compound & space group & case & functional & remark & quadrupolar coupling constant of ⁹¹Zr [MHz] & net spin within the atom's Voronoi cell [electrons] \\
\hline
baddeleyite (ZrO$_2$) & - & Be on the Zr site, charge -1, spin 1/2, about C1 symmetry, nucleus: Zr with 7 O at 2.03 to 2.29 Å, 4.25 Å from the atom with the most spin & PBEsol on HSE06 geometries & this charge is never the stable one & 24.7 & 0.009 \\
Hf1 O4 Zr1 & #7 & Sc on the Hf site complexed with Ta on the Hf site, polar orthorhombic phase, Hf and Zr in alternate (001) planes, charge +1, spin 1/2, about C1 symmetry, nucleus: Zr with 7 O at 2.02 to 2.27 Å, 2.27 Å from the atom with the most spin & DD-PBE0 on HSE06 geometries & - & -34.9 & -0.009 \\